Simulation summary

Calculations on Cd4Se3S in Amm2 with MACE-MPA-0 (machine-learned potential) yield an energy of mixing from CdS and CdSe in the P42/mnm structure of 4.783 meV/atom.